Simulation summary

PBEsol predicts that a neutral In-site vacancy in Mg9In2Sn intermetallic in P4/mmm (24-atom simulation cell, with respect to the elemental phases) has an E_f of 1.5 eV.